First-principles data

rev-vdW-DF2 gives the (101) surface of Hf3Si2 (P4/mbm) (4.8 Å film) an electronic DOS in a window of about ±0.2 eV centered on the Fermi energy of 0.888 states/eV per atom.
r2SCAN+SOC predicts that the Cu2 Pt3(10-10) surface (P-3m1, no. 164) (7.0 Å thick film) has an electronic DOS in a window of about ±0.2 eV centered on the Fermi energy of 0.896 states/eV per atom.
MACE-MPA-0 (machine-learned potential) gives Mn2 Ni4 Zn3 (C2/m, no. 12) a frequency of the lowest Γ-point optical mode (negative values denote imaginary frequencies) of 99.97 cm⁻¹.
MS1 gives ordered LiAl0.5Ga0.5Te1.25Se0.75 (P1, no. 1) a hole effective mass (harmonic mean over directions) of 0.476 m_e.
r2SCAN predicts that a neutral hafnium-site vacancy (site 1 of 2) in Al1 C2 Hf4 Te1 (P-6m2, no. 187) (calculated in a cell of 32 atoms) has a mean outward displacement of first-shell atoms from the defect site of 0.130 Å and a maximum atomic displacement in the host lattice of 0.163 Å.
HSE06 gives ScFe2GeC (Cmcm) (remark: doubtful) an E_form of -0.15 eV per atom.
HISS predicts that a (100) slab of As2 Ba1 Ni1 Ti1 (thickness ≈ 12 Å, Ta substituted for the outermost Ti) (remark: doubtful: this k-mesh is coarse for a metal) has a work function φ of 3.65 eV.
SevenNet-l3i5 (machine-learned potential) predicts that the neutral fluorine interstitial in Ge2 Si9 Sn1 (Cm, no. 8) (36-atom cell, μ_i = μ_i(pure element)) has an energy of formation of -1.65 eV.